Computed values

Task: estimate the HSE06 result for Na4HgP2 [R-3m].
Answer: calculated bandgap energy 1.58 eV

Task: estimate the HSE06 result for Ag5(PO4)Te [P4/nmm].
Answer: calculated bandgap energy 1.47 eV

Q: What does HSE06 give for bromine chloride (BrCl) [P4122]?
A: The calculated bandgap energy is 2.69 eV.

Task: estimate the r²SCAN+rVV10 result for Ti2O3(OH)2·2H2O [C2/m].
Answer: calculated bandgap energy 3.27 eV

Task: estimate the r²SCAN result for lanthanum ditelluride (LaTe2) [P4/nmm].
Answer: calculated bandgap energy 0.00 eV

Q: What does PBEsol give for LaY2Co2 [R-3m]?
A: The calculated bandgap energy is 0.00 eV.

Q: What does DD-r²SCANH with spin-orbit coupling give for SrGe2S5 [Fd-3m]?
A: The calculated bandgap energy is 3.90 eV.

Task: estimate the optB86b-vdW result for GeAsP [Pmc21].
Answer: calculated bandgap energy 1.26 eV